First-principles data

formula & symmetry & functional & remark & highest zone-center phonon frequency [cm⁻¹] \\
\hline
silver dinitrate (Ag(NO3)2) & P21/c, No. 14 & r²SCAN+rVV10 & without LO-TO splitting & 1503 \\